Calculated properties

With HSE06 ΔSCF on r2SCAN+rVV10 geometries, we obtain for an N atom (in C12H31N4W; bonded to H, 2 C and W; donating an H bond to O) of reacted W(NtBu)2(NMe2)2 (turned into C12H31N4W (with H from the slab, on O)) on amorphous Al2O3 with 7.2 OH groups/nm² (areal coverage of 0.45 per square nanometer) (remark: its lab check passed, but had no case like this; one small patch, and a learned potential made the glass; the surface is metastable, as it has a lower form; other products may be lower) a core-level N 1s binding energy (from the vacuum level of the adsorbate-free surface, calibrated to one measured line) of 405.30 eV.
Calculations on the reaction PhSH → SPh* + H* (by S-H scission; PhSH = benzenethiol) on clean (0001) surface of ruthenium (A = 1.01 nm² per cell) with rev-vdW-DF2//r2SCAN+rVV10 (remark: not checked against measurements) yield a reaction energy (from the separated reactants to the adsorbed products, with the surface annealed) of -4.50 eV.
With scalar-relativistic MP2, we obtain for a neutral Be atom interacting with a neutral Ar atom in vacuum (lowest state found, E(AB) − E(A) − E(B)) (remark: not checked against measurements) an interaction energy (2.2 Å apart) of 0.883 eV, an interaction energy (2.4 Å apart) of 0.577 eV, an interaction energy (2.6 Å apart) of 0.359 eV, an interaction energy (2.8 Å apart) of 0.212 eV, an interaction energy (3 Å apart) of 0.116 eV and an interaction energy (3.25 Å apart) of 0.047 eV.
With transition-state theory on HSE06-D3(BJ)//r2SCAN+rVV10, we obtain for the reaction [C4H10O2Si]H* + MoO2Cl2 → [C4H10O2Si]MoO2Cl* + HCl at a full inhibitor layer of butyltrihydroxysilane (bound by Si(nBu)(OH)3 + H* → SiC4H11O2* + H2O; 2.8 per nm²), less one molecule per cell, on amorphous SiO2 with 4.1 OH per nm² (1.45 nm² cell, gas at 10 Pa) (remark: not checked against measurements; an unconfirmed saddle; one patch of a glass that a learned potential made; the slab has a lower form; with estimated vibrations) a log10 of the rate constant of the reaction from the adsorbed state in s⁻¹ (400 °C) of 7.8.